Computed values

With r2SCAN meta-GGA, we obtain for an O atom (bonded to 2 In and 1 Ga; 2.73 Å from the defect) at an O vacancy holding two H (charge 0; as two H on metals; the missing O was bonded to 2 In and 2 Ga; nearest metals Ga at 1.8 Å, In at 2.1 Å, Ga at 2.4 Å, In at 2.5 Å and In at 3.6 Å) in amorphous InGaZnO4 (cooled at 270 K/ps) (remark: not checked against measurements; a learned potential made the glass; with the core hole its sign may differ) an initial-state oxygen 1s core-electron binding energy minus its mean value in the film without defects of 0.28 eV and an initial-state chemical shift of the O 1s XPS binding energy from the same atom's defect-free value of 0.02 eV.